formula, space group, system, theory, remark, result, experimental value
1T-S₂Sn, -, "atomically thin sheet, thickness of 3 layers", r2SCAN+rVV10, -, E_vac − E_CBM 5.2 eV, S2Sn (P-3m1): electron affinity = 4.24 eV
Ta-Zn compound TaZn₈, I4/mmm, "(100) face, 12.3 Å thick film", r2SCAN+SOC, doubtful: it includes the strain energy of another functional's geometry, surface energy σ 0.9 J/m², -
AlAsB₂P₂, C2, -, PET-MAD-S 1.6 (machine-learned potential), -, formation enthalpy -0.3 eV atom⁻¹, -
Hf₂TiIrO₈ (hafnium titanium iridium oxide), Cmm2, -, r2SCAN, -, lattice parameter along the a axis 6.655 angstrom; lattice parameter b 6.729 angstrom; lattice parameter c 6.209 angstrom; density 8.660 g/cc; mean NN distance 1.993 angstrom; shortest interatomic distance d_min 1.949 angstrom, -
roquesite (CuInS₂), -, "arsenic on the indium site (As_{In}), 1 in every 8 substituted", r2SCAN, -, lattice parameter along the a axis 5.530 angstrom; lattice parameter c 11.10 angstrom; average nearest-neighbor distance at the 4-coordinate dopant site 2.510 angstrom; volume change per atom -0.044 %, -
Cu₈Sb (copper antimonide), I4/mmm, -, r2SCAN, -, DOS near E_F (about ±0.2 eV) 0.326 states/eV per atom, -
RuIrO₄ (ruthenium iridium oxide), Cmmm, -, optB88-vdW, -, DOS near E_F (about ±0.4 eV) 0.491 states/eV per atom, -
La₂SnSe₅ (lanthanum tin selenide), Pbam, -, r2SCAN-L, -, DOS near E_F (about ±0.4 eV) 0.151 states/eV per atom, -
InSbTe₄(010) surface, C2/m, 8.6 Å thick film, LDA, -, surface energy σ 0.5 J/m², -
Co-Ga compound CoGa₅, I4/mcm, -, LDA, -, DOS near E_F (about ±0.4 eV) 0.359 states/eV per atom, -
ZrRuI₆ (zirconium ruthenium iodide), P31m, "neutral zirconium-on-iodine antisite defect (Zr_{I}) (site 2 of 2), pure-element reservoirs, 24-atom supercell", r2SCAN, doubtful: it includes the strain energy of another functional's geometry, formation enthalpy 2.8 eV, -
wurtzite-derived N₂SiZn, -, "vanadium on the silicon site, 1 in every 8 substituted", BEEF-vdW, -, M_tot per cell 0.999 μB; maximum local spin moment 0.928 μB, -
Sr-Mg-Sn compound Sr₂MgSn, Fm3̄m, -, PBEsol, -, lowest zone-center optical phonon frequency (negative if imaginary) 90.87 cm^-1, -
BaAg₂Ge₂ (barium silver germanide), -, "(100)-oriented film, ~9 Å thick, outermost Ag replaced by Cu", HSE06, -, theoretical energy gap 0.0 eV, -
ordered ZrRhSb₀.₂₅As₀.₇₅, P4̄3m, -, r2SCAN, -, average electron effective mass 0.35 m_e, -
Ba₆N₆ORu₂, R3̄, -, SevenNet-0 (machine-learned potential), -, bulk modulus B 34 GPa, -